First-principles data

Task: estimate the r2SCAN with HSE06's shift result for amorphous Sb46Te54 (remark: a learned potential made the glass).
Answer: refractive index at a wavelength of 1550 nm 5.329

Q: What does r2SCAN with HSE06's shift give for germanium-silicon-selenium glass (7 at.% Ge, 20 at.% Si and 73 at.% Se) (remark: a learned potential made the glass)?
A: The refractive index at a wavelength of 1550 nm is 2.234.

Q: What does r2SCAN with HSE06's shift give for amorphous P5Te60Se35 (remark: a learned potential made the glass)?
A: The refractive index at a wavelength of 1550 nm is 4.395.

Q: What does r2SCAN with HSE06's shift give for gallium-sulfur glass (29 at.% Ga and 71 at.% S) (remark: a learned potential made the glass)?
A: The refractive index at a wavelength of 1550 nm is 2.175.

Task: estimate the r2SCAN with HSE06's shift result for silicon-selenium-sulfur glass (11 at.% Si, 39 at.% Se and 50 at.% S) (remark: a learned potential made the glass).
Answer: refractive index at a wavelength of 1550 nm 2.157

Q: What does r2SCAN with HSE06's shift give for germanium-tellurium-selenium glass (28 at.% Ge, 33 at.% Te and 39 at.% Se) (remark: a learned potential made the glass)?
A: The refractive index at a wavelength of 1550 nm is 3.176.

Q: What does r2SCAN with HSE06's shift give for germanium-antimony-tellurium glass (14 at.% Ge, 11 at.% Sb and 75 at.% Te) (remark: a learned potential made the glass)?
A: The refractive index at a wavelength of 1550 nm is 4.811.

Q: What does r2SCAN with HSE06's shift give for germanium-arsenic-tellurium-sulfur glass (36 at.% Ge, 28 at.% As, 26 at.% Te and 10 at.% S) (remark: a learned potential made the glass)?
A: The refractive index at a wavelength of 1550 nm is 4.330.

Q: What does r2SCAN with HSE06's shift give for germanium-antimony-selenium glass (43 at.% Ge, 25 at.% Sb and 32 at.% Se) (remark: a learned potential made the glass)?
A: The refractive index at a wavelength of 1550 nm is 4.442.

Task: estimate the r2SCAN with HSE06's shift result for arsenic-antimony-phosphorus-selenium glass (13 at.% As, 22 at.% Sb, 10 at.% P and 55 at.% Se) (remark: a learned potential made the glass).
Answer: refractive index at a wavelength of 1550 nm 3.123

Task: estimate the r2SCAN with HSE06's shift result for amorphous Sb28Ge24Se25Te23 (remark: a learned potential made the glass).
Answer: refractive index at a wavelength of 1550 nm 4.458

Task: estimate the r2SCAN with HSE06's shift result for antimony-tellurium-selenium glass (19 at.% Sb, 42 at.% Te and 39 at.% Se) (remark: a learned potential made the glass).
Answer: refractive index at a wavelength of 1550 nm 4.272

Task: estimate the r2SCAN with HSE06's shift result for germanium-antimony-tellurium-selenium glass (48 at.% Ge, 5 at.% Sb, 18 at.% Te and 29 at.% Se) (remark: a learned potential made the glass).
Answer: refractive index at a wavelength of 1550 nm 4.239

Q: What does r2SCAN with HSE06's shift give for amorphous As46Se19Te19S16 (remark: a learned potential made the glass)?
A: The refractive index at a wavelength of 1550 nm is 3.121.

Q: What does r2SCAN with HSE06's shift give for amorphous Ga21Se79 (remark: a learned potential made the glass)?
A: The refractive index at a wavelength of 1550 nm is 2.662.

Task: estimate the r2SCAN with HSE06's shift result for amorphous Ge49Se39S12 (remark: a learned potential made the glass).
Answer: refractive index at a wavelength of 1550 nm 3.475

Task: estimate the r2SCAN with HSE06's shift result for germanium-silicon-tellurium glass (27 at.% Ge, 34 at.% Si and 39 at.% Te) (remark: a learned potential made the glass).
Answer: refractive index at a wavelength of 1550 nm 4.023

Q: What does r2SCAN with HSE06's shift give for amorphous Ge15As9Se69S7 (remark: a learned potential made the glass)?
A: The refractive index at a wavelength of 1550 nm is 2.524.

Task: estimate the r2SCAN with HSE06's shift result for germanium-antimony-tellurium glass (7 at.% Ge, 38 at.% Sb and 55 at.% Te) (remark: a learned potential made the glass).
Answer: refractive index at a wavelength of 1550 nm 5.161

Q: What does r2SCAN with HSE06's shift give for amorphous Ge30Sb21Se49 (remark: a learned potential made the glass)?
A: The refractive index at a wavelength of 1550 nm is 3.877.

Task: estimate the r2SCAN with HSE06's shift result for antimony-tellurium-selenium glass (13 at.% Sb, 49 at.% Te and 38 at.% Se) (remark: a learned potential made the glass).
Answer: refractive index at a wavelength of 1550 nm 4.328

Task: estimate the r2SCAN with HSE06's shift result for germanium-antimony-tellurium glass (13 at.% Ge, 54 at.% Sb and 33 at.% Te) (remark: a learned potential made the glass).
Answer: refractive index at a wavelength of 1550 nm 5.654

Task: estimate the r2SCAN with HSE06's shift result for germanium-antimony-selenium-sulfur glass (20 at.% Ge, 22 at.% Sb, 43 at.% Se and 15 at.% S) (remark: a learned potential made the glass).
Answer: refractive index at a wavelength of 1550 nm 2.991

Task: estimate the r2SCAN with HSE06's shift result for Ge<sub>3</sub>SbSe<sub>6</sub> glass (remark: a learned potential made the glass).
Answer: refractive index at a wavelength of 1550 nm 2.957

Q: What does r2SCAN with HSE06's shift give for amorphous Ge39Sb23Te28Se10 (remark: a learned potential made the glass)?
A: The refractive index at a wavelength of 1550 nm is 4.958.

Task: estimate the r2SCAN with HSE06's shift result for indium-germanium-selenium glass (5 at.% In, 36 at.% Ge and 59 at.% Se) (remark: a learned potential made the glass).
Answer: refractive index at a wavelength of 1550 nm 2.818

Task: estimate the r2SCAN with HSE06's shift result for germanium-silicon-arsenic-selenium glass (8 at.% Ge, 26 at.% Si, 22 at.% As and 44 at.% Se) (remark: a learned potential made the glass).
Answer: refractive index at a wavelength of 1550 nm 2.571

Q: What does r2SCAN with HSE06's shift give for tin-antimony-selenium glass (7 at.% Sn, 55 at.% Sb and 38 at.% Se) (remark: a learned potential made the glass)?
A: The refractive index at a wavelength of 1550 nm is 4.884.

Task: estimate the r2SCAN with HSE06's shift result for antimony-tellurium-sulfur glass (12 at.% Sb, 78 at.% Te and 10 at.% S) (remark: a learned potential made the glass).
Answer: refractive index at a wavelength of 1550 nm 4.749

Task: estimate the r2SCAN with HSE06's shift result for antimony-tellurium-selenium glass (27 at.% Sb, 50 at.% Te and 23 at.% Se) (remark: a learned potential made the glass).
Answer: refractive index at a wavelength of 1550 nm 4.582

Task: estimate the r2SCAN with HSE06's shift result for germanium-tellurium glass (42 at.% Ge and 58 at.% Te) (remark: a learned potential made the glass).
Answer: refractive index at a wavelength of 1550 nm 4.822

Q: What does r2SCAN with HSE06's shift give for germanium-arsenic-tellurium glass (24 at.% Ge, 25 at.% As and 51 at.% Te) (remark: a learned potential made the glass)?
A: The refractive index at a wavelength of 1550 nm is 4.257.